Crystal; Theory; Remark; Result
CuAu(101) on Zr-ended CaZrO3(010) (orthorhombic perovskite structure); r2SCAN+rVV10 with HSE06 band edges; -; Schottky barrier height for electrons 2.55 eV
Mo3Os/diamond(111) interface; r2SCAN with HSE06 band edges; this method failed its lab check; "Schottky barrier height for electrons 4.02 eV; Schottky barrier height for holes 1.28 eV"
K(110) on ZrO2(110) (polar orthorhombic hafnia structure); r2SCAN+rVV10 with HSE06 band edges; -; Schottky barrier height for electrons 1.02 eV
WSi2 on AlGaSb2(001); r2SCAN with HSE06 band edges; "this method failed a lab check: a barrier's change between two contacts on one III–V crystal; this method failed a lab check: a barrier's change between two nitrides or other such compounds on Si or Ge"; "Schottky barrier height for electrons 0.55 eV; Schottky barrier height for holes 0.29 eV"
Ta5B6/In2AsP(001) interface; r2SCAN with HSE06 band edges; this method failed its lab check; "Schottky barrier height for electrons 0.04 eV; Schottky barrier height for holes 0.71 eV"
orthorhombic AlTaO4(010) with a hexagonal Nd(0001) overlayer; r2SCAN+rVV10 with HSE06 band edges; "this method failed a lab check: a barrier's change between two metals on one substrate; 4f levels left out"; "Schottky barrier height for electrons 0.33 eV; Schottky barrier height for holes 4.65 eV"
Ta(100) contact to ML SnSe; r2SCAN+rVV10 with HSE06 band edges; "the sheet didn't stay whole; this method failed a lab check: a barrier's change between two contacts, against spectra"; "Schottky barrier height for electrons 0.341 eV; Schottky barrier height for holes 1.204 eV"
Zr3Si2 on GaSb(001); r2SCAN with HSE06 band edges; this method failed its lab check; "Schottky barrier height for electrons 0.74 eV; Schottky barrier height for holes -0.21 eV"
YCu2/GaN(10-10) interface; r2SCAN with HSE06 band edges; this method failed its lab check; "Schottky barrier height for electrons 0.85 eV; Schottky barrier height for holes 2.31 eV"
Imm2 Cu2GeTe3(010) on F-43m CuCl(110); r2SCAN+rVV10 with HSE06 band edges; this method failed a lab check: a barrier's change between two metals on one substrate; "Schottky barrier height for electrons 1.48 eV; Schottky barrier height for holes 0.89 eV"
cubic SiC2N4(110) with a C49 ZrSi2(010) overlayer; r2SCAN+rVV10 with HSE06 band edges; this method failed a lab check: a barrier's change between two metals on one substrate; "Schottky barrier height for electrons 3.17 eV; Schottky barrier height for holes 2.39 eV"
Cmcm HfGe2(010) on I4/mmm Ba4As2O(001); r2SCAN+rVV10 with HSE06 band edges; this method failed a lab check: a barrier's change between two metals on one substrate; "Schottky barrier height for electrons 0.18 eV; Schottky barrier height for holes 0.95 eV"
Nb3Rh/CdZnTe2(001) interface; r2SCAN with HSE06 band edges; this method failed its lab check; "Schottky barrier height for electrons 0.90 eV; Schottky barrier height for holes 0.57 eV"
YC2/Ge(111) interface; r2SCAN with HSE06 band edges; this method failed its lab check; "Schottky barrier height for electrons 0.43 eV; Schottky barrier height for holes 0.22 eV"
tetragonal BaSrTi2O6(100) [perovskite (110)] with a cubic TiW(110) [bcc (110)] overlayer; r2SCAN+rVV10 with HSE06 band edges; this method failed a lab check: a barrier's change between two metals on one substrate; "Schottky barrier height for electrons 0.07 eV; Schottky barrier height for holes 3.23 eV"
TiSb2 on ZnO(0001); r2SCAN with HSE06 band edges; this method failed its lab check; "Schottky barrier height for electrons -0.73 eV; Schottky barrier height for holes 3.23 eV"
Pd(111) on In2O3(110) (bixbyite structure); r2SCAN+rVV10 with HSE06 band edges; -; Schottky barrier height for electrons 0.25 eV
ScCu/BP(001) interface; r2SCAN with HSE06 band edges; this method failed its lab check; "Schottky barrier height for electrons 0.76 eV; Schottky barrier height for holes 1.19 eV"
hexagonal BN(0001) with a face-centered cubic Rh(110) overlayer; r2SCAN+rVV10 with HSE06 band edges; this method failed a lab check: a barrier's change between two metals on one substrate; "Schottky barrier height for electrons 2.51 eV; Schottky barrier height for holes 3.01 eV"
P6/mmm YSi2(10-11) on P63cm YInO3(11-20); r2SCAN+rVV10 with HSE06 band edges; this method failed a lab check: a barrier's change between two metals on one substrate; "Schottky barrier height for electrons 0.16 eV; Schottky barrier height for holes 3.41 eV"
tetragonal GeO2(100) with a cubic Fe(100) overlayer; r2SCAN+rVV10 with HSE06 band edges; this method failed a lab check: a barrier's change between two metals on one substrate; "Schottky barrier height for electrons -0.14 eV; Schottky barrier height for holes 3.89 eV"
V2AlC/InGaP2(110) interface; r2SCAN with HSE06 band edges; this method failed its lab check; "Schottky barrier height for electrons 0.58 eV; Schottky barrier height for holes 1.16 eV"
Cd(0001) on top of YTaO4(−111); r2SCAN+rVV10 with HSE06 band edges; -; Schottky barrier height for electrons 1.47 eV
NiSb/Ge(110) interface; r2SCAN with HSE06 band edges; this method failed its lab check; "Schottky barrier height for electrons 0.66 eV; Schottky barrier height for holes -0.01 eV"
monolayer SnS2 on Y(0001); r2SCAN+rVV10 with HSE06 band edges; "the sheet didn't stay whole; this method failed a lab check: a barrier's change between two contacts, against spectra"; "Schottky barrier height for electrons 1.386 eV; Schottky barrier height for holes 1.078 eV"
PdIn/GaAs(110) interface; r2SCAN with HSE06 band edges; "this method failed a lab check: a barrier's change between two contacts on one III–V crystal; this method failed a lab check: a barrier's change between two nitrides or other such compounds on Si or Ge"; "Schottky barrier height for electrons 0.71 eV; Schottky barrier height for holes 0.51 eV"
tetragonal NiSi3P4(100) with a pyrochlore Bi2Ir2O7(100) overlayer; r2SCAN+rVV10 with HSE06 band edges; this method failed a lab check: a barrier's change between two metals on one substrate; "Schottky barrier height for electrons 0.57 eV; Schottky barrier height for holes 0.35 eV"
Ta2B/3C-SiC(001) interface; r2SCAN with HSE06 band edges; this method failed its lab check; "Schottky barrier height for electrons 0.46 eV; Schottky barrier height for holes 1.77 eV"
monolayer α-In2Se3 (octahedral In down) on NbSe2; r2SCAN+rVV10 with HSE06 band edges; this method failed a lab check: a barrier's change between two contacts, against spectra; "Schottky barrier height for electrons 0.377 eV; Schottky barrier height for holes 1.161 eV"
FeGe/AlN(10-10) interface; r2SCAN with HSE06 band edges; this method failed its lab check; "Schottky barrier height for electrons 2.50 eV; Schottky barrier height for holes 3.11 eV"
WNi4 on AlGaAs2(110); r2SCAN with HSE06 band edges; this method failed its lab check; "Schottky barrier height for electrons 0.94 eV; Schottky barrier height for holes 0.80 eV"
orthorhombic Zn2SnO4(100) [spinel (110)] with a TiSi2(010) (Cmcm) overlayer; r2SCAN+rVV10 with HSE06 band edges; this method failed a lab check: a barrier's change between two metals on one substrate; "Schottky barrier height for electrons -0.21 eV; Schottky barrier height for holes 3.02 eV"